| Formula | Symmetry | Case | Theory | Remark | Result |
|---|---|---|---|---|---|
| 4H-SiC | P63mc | interstitial H, 4H polytype, charge 0, spin 1/2, about C3v symmetry, nucleus: Si with 4 C at 1.88 to 1.89 Å, 2.48 Å from the atom with the most spin, mean of 3 alike | PBEsol on HSE06 geometries | this charge is never the stable one | ∫(ρ↑ − ρ↓) dV over the atom's Voronoi cell 0.004 electrons |
| gas-phase reaction e + HfOI₂ → HfOI + I⁺ + 2e | - | - | r2SCAN-D4//ωB97X-D3(BJ) | not checked against measurements; includes a large, rough spin-orbit shift | reaction threshold energy from thermochemistry at 0 K 13.97 eV |